α-KHF2 [I4/mcm] / PBE+D3(BJ) / calculated bandgap energy: 7.05 eV
monoclinic indium germanate(110) slab, 5.3 Å thin film / HSE06 / calculated bandgap energy: 3.20 eV; vs measured: bulk In2Ge2O7 (C2/m): band gap 4.43 eV
ZnMgO₂(112̄0) slab [P3m1, No. 156], 6.6 Å thin film / GGA-PBE / calculated bandgap energy: 2.23 eV; vs measured: Mg0.5Zn0.5O (alloy): band gap 4.5 eV (film, metastable solid solution)
GaInAs₂(112̄0) slab [P3m1, No. 156], 8.4 Å thin film / HSE06 / calculated bandgap energy: 1.75 eV; vs measured: bulk Ga0.5In0.5As (alloy, F-43m): band gap 0.81 eV